transition-state theory on rev-vdW-DF2//r2SCAN+rVV10 (no better than guessing on published processes) predicts that the initial uptake of MoCl5 after the inhibitor pyridine (100 Pa; a layer with a one-molecule gap in each cell wherever it stays) on clean Mo(110) versus hydroxylated monoclinic ZrO2(-111) with bridging OH at 4.5 per nm² (at 10 Pa precursor) (remark: this method missed its lab check on sticking probabilities; first steps on ideal surfaces, not a film's selectivity; this approach missed its lab check on selectivity; uptake on Mo(110) may be too high; uptake on ZrO2 may be too high) has a log10 uptake rate on Mo(110) minus log10 uptake rate on ZrO2 at 250 °C of 0.0 and a log10 uptake rate on Mo(110) minus log10 uptake rate on ZrO2 at 400 °C of -0.2.